First-principles data

Crystal & System & Method & Remark & ΔBE(Ta 4f7/2) vs. the substrate peak [eV] & Initial-state contribution to the Ta 4f7/2 core-level shift relative to the substrate peak [eV] & Ta 4f7/2 final-state shift vs. the substrate line [eV] \\
\hline
bare cubic TaN(100), distorted & surface Ta atom (bonded to 5 N, and to Cl and W of the adsorbate; 0.4 Å below the adsorbate-free surface's top heavy atom; one of 2 alike) beside intact adsorbed WCl5, coverage 0.65 per nm² & r²SCAN ΔSCF on r²SCAN+rVV10 geometries & its lab check passed, but had no case like this; the thin slab distorts; the surface is metastable, as it has a lower form; the slab is probably too thin, so it may be 0.4 eV off & 0.04 & -0.11 & 0.15 \\